DFT results

When the band of the umbrella of CH3 bonded to Al (3 modes per cell) at the reacting site after the step O-SiMe3* + [AlMe2(OiPr)]2 → O-Al2Me3(OiPr)2* + SiMe4 (earlier: SiMe3(NMe2) binds at O-H and loses NMe2 as HNMe2) on SiO2(101) (α-cristobalite, 4.9 single silanols/nm²) (supercell cross-section 1.6 nm²) is calculated with r2SCAN+rVV10 (remark: such values missed their lab check in r2SCAN+rVV10; the product may have lower forms), the intensity-weighted average harmonic wavenumber is 1202 cm⁻¹ and the harmonic frequency with H replaced by D is 950 cm⁻¹.